DFT results

Bi2TeI in R-3m, No. 166 (-3.6% equibiaxial strain in (0001), other strain components zero) was studied in PBE+D3, where its elastic strain energy equals 22.55 meV atom⁻¹ and its average in-plane stress (tensile positive) equals -2.817 GPa.
thenardite (disodium sulfate) (+3% equibiaxial strain in (001), other strain components zero) was studied in r2SCAN, where its elastic strain energy equals 6.008 meV atom⁻¹ and its average in-plane stress (tensile positive) equals 2.725 GPa.
KNaAl2Te4 in I422 (-3% uniaxial strain along [001]) was studied in r2SCAN, where its elastic strain energy equals 6.042 meV atom⁻¹ and its σ (uniaxial, tension positive) equals -2.065 GPa.
anatase-type zirconium(IV) oxide ((001) in-plane biaxial strain of +2%) was studied in BLYP, where its elastic strain energy equals 8.691 meV atom⁻¹ and its average in-plane stress (tensile positive) equals 4.638 GPa.